Calculated properties

| compound | space group | system | method | remark | result |
|---|---|---|---|---|---|
| Mg14CuAl | P-6m2 | neutral Al interstitial, 48-atom cell, from the pure elements | PET-OMat-S (machine-learned potential) | - | E_f 0.19 eV |
| TiPt4S3Se7 | P3m1 | neutral Se antisite on the Pt site (SePt) (site 1 of 4), 45-atom supercell | GFN1-xTB (tight binding) | doubtful: the average over energy may be far from the value at the Fermi level itself, and can even change the other way | density of electronic states g(E) within roughly 0.4 eV on either side of the Fermi level 0.505 states/eV per atom |
| zirconium niobium carbide (Zr3NbC4) | Cmmm | neutral Zr vacancy (VZr) (site 1 of 2), 32-atom cell, μi = μi(pure element) | PET-OMAD-S (machine-learned potential) | - | E_f 8.01 eV |
| La3Sc3As2S | Cm | - | r²SCAN+rVV10 | - | heat of formation -1.25 eV/atom |
| HgPo (mercury polonide) | P3121 | (10-10) face, 5.3-Å-thick slab | HSE06 | - | electron affinity χ 3.82 eV |
| strontium calcium rhodium germanide (SrCaRh2Ge2) | P4mm | - | PBEsol | - | K0 52 GPa |
| barium palladium silicide (BaPdSi) | P213 | - | rev-vdW-DF2 | - | density of electronic states g(E) within roughly 0.4 eV on either side of the Fermi level 0.350 states/eV per atom |
| Cs2NbCl4I2 | I4/mmm | neutral Nb vacancy (VNb), 36-atom supercell | HSE06 | - | density of electronic states g(E) within roughly 0.4 eV on either side of the Fermi level 0.464 states/eV per atom |
| Ga4AlN3P2 (100) surface | C2 | 7.7-Å-thick slab | HISS | doubtful: the cells may differ in a second way, such as a distortion that only some of them made, so their differences needn't come from the stated change | IP 6.29 eV |
| Zr2Se3 | R-3 | - | PBEsol | - | heat of formation -1.40 eV/atom |
| Ca-Au-Zn compound Ca4AuZn | P4/mmm | - | MACE-MPA-0 (machine-learned potential) | - | C44 16.70 GPa; VRH Poisson's ratio 0.245; polycrystalline longitudinal elastic wave velocity vl 3.522 km/s; transverse sound velocity vt of the polycrystalline aggregate 2.047 km/s; Debye temperature from elastic constants 216.8 K |
| magnesium cadmium zinc oxide (MgCdZnO3) | P2/m | neutral Mg antisite on the Zn site (MgZn) (site 1 of 2), 24-atom cell, μi = μi(pure element) | LDA | doubtful: it includes the strain energy of another functional's geometry | E_f -2.96 eV |
| Fr2NaFeCl6 | Fm-3m | neutral O interstitial, 30-atom cell, from the pure elements | r²SCAN+rVV10 | doubtful: it includes the strain energy of another functional's geometry | E_f 2.62 eV |
| Ga3BNAs3 (010) surface | Cm | 7.3-Å-thick slab | HSE06 | - | electron affinity χ 3.72 eV |
| Sc-Ir-Ga compound ScIrGa2 | - | (110) film, ca. 8 Å thick, in the ordered crystal's own setting, outermost Sc sites occupied by Y | PBEsol | - | theoretical band gap 0.00 eV |
| CaMgPO4F | C2/c | neutral Mg vacancy, 48-atom cell, from the pure elements | PBEsol | - | E_f 9.94 eV |